| Compound | System | Functional | Remark | Result |
|---|---|---|---|---|
| Si(100)-p(2×2) + 3.4 HCl/nm², adsorbed on the bare buckled-dimer surface | 1.18 nm² cell | r2SCAN+rVV10 | from a provisional projection | initial-state average ICOHP of the back bonds to Si left unbroken, for surface Si that gains 1 added Cl neighbors -5.59 eV; avg. ICOHP (Si–Si back bonds, intact), after modification, surface Si bound to 1 added Cl -5.31 eV |
| otherwise clean, siloxane-terminated (0001) surface of α-quartz SiO2 at an adsorbed HF coverage of 3.5 nm⁻² | 1.44 nm² cell | r2SCAN+rVV10 | a rebuilt layer, which a real surface needn't reach; from a provisional projection | average O-Si back-bond ICOHP before surface modification (bonds that stay intact, surface O that receives 1 added H) -9.07 eV; ⟨ICOHP⟩ of intact O–Si backbonds, after modification, surface O with 1 added H -9.49 eV |